Formula & Space group & Theory & Nearest-neighbour bond length d(Ti–Cl) [Å] & Nearest-neighbour bond length d(Na–Cl) [Å] \\
\hline
Na6TiCl8 & R-3m & r²SCAN+U & 2.59 & 2.79 \\